Within r²SCAN, Na2TbMoO4(PO4) [Ibca, No. 73] is found to have a mean Bader basin volume (Na) of 9.9 Å³, a mean Bader basin volume (Tb) of 13.0 Å³, a mean Bader basin volume (Mo) of 11.2 Å³, a mean Bader basin volume (P) of 2.7 Å³ and a mean Bader basin volume (O) of 17.4 Å³. YFe [R-3m, No. 166] was studied in r2SCAN+rVV10, where its states at the Fermi level per eV per atom of its element (Y 4d) equals 0.66 and its states at the Fermi level per eV per atom of its element (Fe 3d) equals 0.76. Ra2SrOsO6 [I4/m] was studied in r²SCAN, where its states at Fermi level with spin-orbit coupling equals 0.41 per eV per atom. Ca6Co5O15 [C2, No. 5] was studied in r2SCAN+U, where its electrons per atom (filled shells, Co 3d) equals 7.0, its band centre from the valence band top (filled shells, Co 3d) equals -2.99 eV, its electrons per atom (filled shells, O 2p) equals 5.1 and its band centre from the valence band top (filled shells, O 2p) equals -2.72 eV.